First-principles data

At the RPBE level, an additional atom of scandium in cubic AlSc (space group No. 221) (on an Al site, having kicked out the Al atom) (remark: may depend on the cell's size; it's magnetic in only some functionals) shows a Sc defect site moment along the supercell's total magnetic moment of 0.00 μB.